Calculated properties

DFT (r2SCAN) run on a Si dangling bond (backed by one Ge, one O and one Si) near the interface of HfO2/SiO2 on Si0.75Ge0.25(001) strained to Si, 0.6 Å into the Si0.75Ge0.25 from interface 1, the upper (001) face of Si0.75Ge0.25 against SiO2, total charge +1, reaction: Si-H → H in one of that atom's back bonds (remark: one path at one site in one model; the end is hardly a minimum; the same calculation in HSE06 missed its lab check) finished: relative energy of the final state, referenced to the neutral passivated site and a Si0.75Ge0.25 VBM hole = 2.19 eV